Simulation summary

[DD-PBE0] RbFeS2O8 in P-3, neutral S self-interstitial (S(i)), 36-atom cell (remark: not the ground state): calculated max. energy gap near EF = 3.153 eV, calculated E_LUMO − E_HOMO = 3.153 eV, total spin magnetic moment of the cell = 15 μ_B, maximum spin magnetic moment on a single atom = 4.255 μ_B
[r²SCAN+D3(BJ)] zinc metagermanate in Pnma, P-on-Zn substitution (PZn), 1 in 8: calculated max. energy gap near EF = 1.196 eV, calculated E_LUMO − E_HOMO = 0.000 eV
[DFT-PBEsol] Ge3Si7 in I-4m2, C-on-Ge substitution (CGe) (next to 4 Ge), 1 in 9: calculated max. energy gap near EF = 0.423 eV, calculated E_LUMO − E_HOMO = 0.423 eV; vs experimental value: Si0.7Ge0.3 (alloy, amorphous): optical gap = 1.55 eV (film, hydrogenated (a-Si1-xGex:H), glow discharge)
[DFT-HSE06] InGa6As7 in Imm2, Si-on-As substitution (SiAs) (site 4 of 4), 1 in 14: calculated max. energy gap near EF = 0.987 eV, calculated E_LUMO − E_HOMO = 0.000 eV